First-principles data

Crystal & Case & Method & Remark & Result \\
\hline
Si₂H₆(ads) → SiH₃SiH₂(ads) + H(ads) on NiSi(111) with mixed Ni/Si termination & - & harmonic transition-state theory on r2SCAN+rVV10//rev-vdW-DF2 & the same calculation in rev-vdW-DF2 missed its lab check on barriers; no saddle was found on the path & log10 of the reverse rate coefficient in s⁻¹ per surface site at 300 °C, for unit coverages of the reacting species 0.6; log10 of the reaction probability per incident gas molecule at 300 °C 0.0 \\
the reaction CH4* → CH3* + H* on Ru(0001) precovered with 5.9 I per nm² & 1.02 nm² cell & harmonic transition-state theory on RPBE//rev-vdW-DF2 & - & log10 of the reverse rate coefficient in s⁻¹ per surface site at 300 °C, for unit coverages of the reacting species 9.6; log10 γ (reaction probability per gas-phase collision with the surface, no blocking by the layer, 300 °C) -13.0 \\
SiHN(CH3)2 adsorbed on Mo(110) & - & rev-vdW-DF2 & - & net QTAIM charge on the adsorbate -0.30 e; Δφ on adsorption at 1.12 nm² per adsorbate -0.63 eV; largest harmonic frequency of the adsorbed species 3018 cm^-1 \\
a free-standing (110) film of 5 cation layers cut from α-PbO2-type (Pbcn) GeO2 & indexed on a 4.3 × 5.3 × 4.8 Å cell, bare & r2SCAN+rVV10 & not checked against measurements & interlayer spacing between cation layers 1 and 2 (numbered from the surface, averaged over both faces) 3.325 angstrom; interlayer spacing between cation layers 2 and 3 (numbered from the surface, averaged over both faces) 3.337 angstrom \\